Q: What does r²SCAN give for Y3Co2Si3 [Cmcm, #63]?
A: The density is 5.33 g/cm³, the energy above competing phases is 22 meV/atom, the cohesive energy is 5.21 eV/atom and the states at Fermi level is 0.32 per eV per atom.